{"formula": "monoclinic HfO2", "sg": "P21/c", "case": "Ti on Hf's site next to interstitial N, charge +3, C1 symmetry", "xc": "PBEsol at r2SCAN's lattice", "remark": "the structure may be metastable in r2SCAN", "average distance between the defect N and its 3 neighbouring O atoms in a supercell of 96 lattice sites [Å]": 1.423}